compound	symmetry	system	functional	remark	result
trigonal WMoS3Se	P3m1, No. 156	Fe substituting for Mo, substitution level 1/4	DFT (LDA)	doubtful: it includes the strain energy of another functional's geometry	substitution energy 2.51 eV
hexagonal WN	P6_3mc, No. 186	O substituting for N, substitution level 1/18	DFT-PBEsol	-	density of states within about 0.4 eV of the Fermi level 0.626 states/eV per atom
orthorhombic CaMnO3	Pnma, No. 62	N substituting for O (5-fold site), N doping level: 8.33%	DFT-r2SCAN	not the ground state	net spin moment of the cell 11 μB; largest spin moment on one atom 2.810 μB
PdNi	P-6m2	(11-20) surface, 6.6 Å film	MACE-MPA-0 (machine-learned potential)	-	surface energy 1.62 J/m²